Computed values

Task: estimate the HSE06 hybrid DFT result for YAgSe2 (P3m1).
Answer: calculated band gap 2.60 eV

Task: estimate the HSE06 hybrid DFT result for the calcium cobalt oxide Ca$_{3}$Co$_{2}$O$_{7}$ (Cc).
Answer: calculated band gap 1.34 eV

Task: estimate the GW (G0W0@r2SCAN) result for c-Zr$_{3}$N$_{4}$.
Answer: calculated band gap 1.47 eV
Experimentally, it has a band gap of 1.6 eV (cubic (c-Zr3N4)).

Task: estimate the HSE06 hybrid DFT result for HfP$_{2}$O$_{7}$ (P2$_{1}$/c).
Answer: calculated band gap 7.12 eV

Task: estimate the HSE06 hybrid DFT result for YbOCl (R-3m).
Answer: calculated band gap 4.34 eV

Q: What does r2SCAN meta-GGA give for MoCoNi$_{6}$ intermetallic (Amm2)?
A: The calculated band gap is 0.00 eV.

Task: estimate the r2SCAN+rVV10 result for KGeAs (P6$_{3}$mc).
Answer: calculated band gap 0.66 eV

Task: estimate the r2SCAN meta-GGA result for the rhodium sulfide Rh$_{3}$S$_{8}$ (R-3).
Answer: calculated band gap 0.00 eV

Q: What does r2SCAN meta-GGA give for Y4Zr2In3N3 (C2/c)?
A: The calculated band gap is 0.00 eV.

Task: estimate the r2SCAN meta-GGA result for the nickel rhodium tin boride Ni$_{2}$Rh$_{4}$Sn$_{2}$B (I4/mmm).
Answer: calculated band gap 0.00 eV

Task: estimate the r2SCAN+U result for the lithium lead titanium fluoride LiPbTiF$_{6}$ (Cc).
Answer: calculated band gap 2.03 eV

Q: What does r2SCAN meta-GGA give for K3GdSb2O6 (P-3m1)?
A: The calculated band gap is 3.08 eV.

Task: estimate the r2SCAN meta-GGA result for Ba6(Te2O6)(TeO3)2Cl4 (C2/m).
Answer: calculated band gap 4.13 eV

Q: What does HSE06 hybrid DFT give for CaIrInSn (C2/m)?
A: The calculated band gap is 0.00 eV.

Q: What does HSE06 hybrid DFT give for BiWO$_{4}$F (C2/m)?
A: The calculated band gap is 5.38 eV.

Q: What does r2SCAN meta-GGA give for V$_{3}$Ru$_{2}$Pt$_{3}$ intermetallic (Immm)?
A: The calculated band gap is 0.00 eV.

Task: estimate the HSE06 hybrid DFT result for KCuScCl6 (C2).
Answer: calculated band gap 2.88 eV

Task: estimate the r2SCAN meta-GGA result for La6Ir2PtN (P21/c).
Answer: calculated band gap 0.00 eV

Task: estimate the HSE06 hybrid DFT result for Cs2KPaF8 (I-4m2).
Answer: calculated band gap 6.73 eV

Task: estimate the HSE06 hybrid DFT result for wesselsite (SrCuSi$_{4}$O$_{10}$).
Answer: calculated band gap 4.70 eV

Task: estimate the r2SCAN+rVV10 result for the chromium vanadium selenide CrV$_{3}$Se$_{8}$ (R-3m).
Answer: calculated band gap 0.00 eV

Q: What does GW (G0W0@r2SCAN) give for the strontium bismuth oxide SrBiO$_{3}$ (P2$_{1}$/c)?
A: The calculated band gap is 1.30 eV.

Q: What does r2SCAN meta-GGA give for the calcium palladium platinum silicide CaPdPtSi$_{2}$ (I-4m2)?
A: The calculated band gap is 0.00 eV.

Task: estimate the r2SCAN meta-GGA result for VCrPd (P4/nmm).
Answer: calculated band gap 0.00 eV